r²SCAN predicts that beta-dimagnesium diphosphate in C2/m has a total magnetic moment per atom of 0.0 μ_B/atom.
r2SCAN+rVV10 predicts that Ag3F6Na3O6W2 in R-3 has a total magnetic moment per atom of 0.0 μ_B/atom.
r²SCAN predicts that P3Sc4Te in R-3m has a total magnetic moment per atom of 0.0 μ_B/atom.
r2SCAN+rVV10 predicts that Ag2CuSbTe4 in I-42m has a total magnetic moment per atom of 0.0 μ_B/atom.
HSEsol gives Ga2MgSe2Te2 in C2 a total magnetic moment per atom of 0.0 μ_B/atom.
r²SCAN predicts that YAlTeO6 in P-31c has a total magnetic moment per atom of 0.0 μ_B/atom.
r²SCAN predicts that B2 IrLu in Pm-3m has a total magnetic moment per atom of 0.0 μ_B/atom.
r²SCAN predicts that AgHgY2 in Fm-3m has a total magnetic moment per atom of 0.0 μ_B/atom.
r2SCAN+rVV10 predicts that CuTe2Y in C2/m has a total magnetic moment per atom of 0.0 μ_B/atom.
r2SCAN+rVV10 gives Bi2Hg in P-3m1 a total magnetic moment per atom of 0.0 μ_B/atom.
HSE06 predicts that barium hexatitanate (BaTi6O13) in P-1 has a total magnetic moment per atom of 0.0 μ_B/atom.
HSEsol predicts that Ca15MgSb16Sr8 in Cm has a total magnetic moment per atom of 0.0 μ_B/atom.
r²SCAN predicts that Mn10Sn3Ge3 in P-62m has a total magnetic moment per atom of 2.1 μ_B/atom.
HSEsol gives Al2CS in I-42d a total magnetic moment per atom of 0.0 μ_B/atom.
r2SCAN+U predicts that SrCo2(AsO4)2 in I41cd has a total magnetic moment per atom of 0.0 μ_B/atom.
r2SCANh predicts that In31GaO48 in R3 has a total magnetic moment per atom of 0.0 μ_B/atom.
r²SCAN predicts that Hf15O32Re in P1 (remark: the magnetic order is undecided) has a total magnetic moment per atom of 0.1 μ_B/atom.
r²SCAN gives Ru2Si2Y in I4/mmm a total magnetic moment per atom of 0.0 μ_B/atom.
r²SCAN gives RaCaO2 in Pnma a total magnetic moment per atom of 0.0 μ_B/atom.
r²SCAN gives CoGeLaN in P4/nmm (remark: the magnetic order is undecided) a total magnetic moment per atom of 0.1 μ_B/atom.
vdW-DF-cx predicts that Sb2Se4Si in R3m has a total magnetic moment per atom of 0.0 μ_B/atom.
r²SCAN gives NaLu(SO4)2 in I-4 a total magnetic moment per atom of 0.0 μ_B/atom.
r²SCAN predicts that MnN48W7Zr24 in Cm (remark: the magnetic order is undecided) has a total magnetic moment per atom of 0.0 μ_B/atom.
optB86b-vdW predicts that RbAu(SeO4)2 in C2/m has a total magnetic moment per atom of 0.0 μ_B/atom.
r2SCAN+rVV10 gives Ag3RbTb2Te5 in Cmcm (remark: 4f moments left out) a total magnetic moment per atom of 0.0 μ_B/atom.
r2SCAN+U predicts that Ba24CoO40V7 in Imm2 (remark: the magnetic order is undecided) has a total magnetic moment per atom of 0.1 μ_B/atom.
r2SCAN+rVV10 predicts that dithiobiurea (C2H6N4S2) in C2/c has a total magnetic moment per atom of 0.0 μ_B/atom.
r²SCAN gives MgO6Pt3 in Cmmm a total magnetic moment per atom of 0.0 μ_B/atom.
r²SCAN predicts that CoCuS4 in P2_1/c (remark: the magnetic order is undecided) has a total magnetic moment per atom of 0.1 μ_B/atom.
r²SCAN gives CLa5Sn3 in P6_3/mcm a total magnetic moment per atom of 0.1 μ_B/atom.
r²SCAN predicts that lanthanum oxyselenide (La2O2Se) in P-3m1 has a total magnetic moment per atom of 0.0 μ_B/atom.
r2SCANh predicts that AgBe7Sn8As16 in I-4 has a total magnetic moment per atom of 0.0 μ_B/atom.